Within rVV10, C4H10N4O2 (space group P-1) (at 4 gigapascals) (remark: doubtful: the cell isn't fully relaxed) is found to have a CBM effective mass of 1.68 mₑ.

Within PBEsol, rock-salt CaO (space group Fm-3m) (-1.2% biaxial strain in the (110) plane) (remark: doubtful) is found to have a CBM effective mass of 0.54 mₑ. When unstrained CaO (phase not stated) is measured, the electron mass is 0.5 m_e (700 K, Hall mobility).

Within WC, Br2Cl4K2Te (space group I4/mmm) is found to have a CBM effective mass of 0.54 mₑ.

Within r2SCAN, MgS3Sr2 (space group P-3m1) is found to have a CBM effective mass of 0.44 mₑ.

AlB3Ga2N6 (space group P-62m) was studied in HSE06+D3, where its CBM effective mass equals 0.88 mₑ.

AlGa2P3 (space group Cm) was studied in mBJ (remark: doubtful), where its CBM effective mass equals 0.37 mₑ.

C3H5N9 (space group P-1) (at 3 GPa) was studied in r²SCAN+D3(BJ)-ATM, where its CBM effective mass equals 1.78 mₑ.

AlInN2 (space group Pmc21) was studied in TPSS, where its CBM effective mass equals 0.16 mₑ.

Within r2SCAN, BaLaO6SrTa (space group Cm) ([001] axis strained uniaxially by -3%) is found to have a CBM effective mass of 0.84 mₑ.

Within r²SCAN+rVV10, beta-PbO (space group Pbcm) (at 3 GPa) is found to have a CBM effective mass of 0.28 mₑ.

Within LDA, CuTe2Y (space group C2/m) is found to have a CBM effective mass of 0.47 mₑ.

YScGaN3 (space group Imm2) (at 5 GPa) was studied in r2SCAN, where its CBM effective mass equals 0.38 mₑ.

Within rVV10, LiH4PCO3 (space group P21/c) ([010] axis strained uniaxially by -1.2%) is found to have a CBM effective mass of 0.59 mₑ.

Mg2TeSO8 (space group P-4m2) was studied in HSE06, where its CBM effective mass equals 0.91 mₑ.

W3MoS7Te (space group P3m1) was studied in r²SCAN+D3(BJ), where its CBM effective mass equals 0.43 mₑ.

WMoAs2Br2 (space group P3m1) (+2% biaxial strain in the (0001) plane) was studied in TASK, where its CBM effective mass equals 0.69 mₑ.

CdCsF5Rb2 (space group Immm) (-2.25% (100) biaxial strain, out-of-plane dimension fixed) was studied in r2SCAN, where its CBM effective mass equals 0.49 mₑ.

I6K2Te (space group I4/m) was studied in PBEsol, where its CBM effective mass equals 0.55 mₑ.

Ag7Zr6F31 (space group R-3) was studied in r2SCAN, where its CBM effective mass equals 0.75 mₑ.

LuO6Sc2Y (space group P-3m1) was studied in r2SCAN, where its CBM effective mass equals 0.90 mₑ.

Within LDA, SSe5Sn2Zr (space group P3m1) is found to have a CBM effective mass of 0.41 mₑ.

Within r²SCAN+D3(BJ), C16H12S2 (space group P21) (remark: doubtful: the cell isn't fully relaxed) is found to have a CBM effective mass of 5.60 mₑ.

Cd3Se4Zn (space group R3m) was studied in BEEF-vdW, where its CBM effective mass equals 0.06 mₑ.

Within EV93, SrB2PbO6 (space group R-3) is found to have a CBM effective mass of 0.93 mₑ.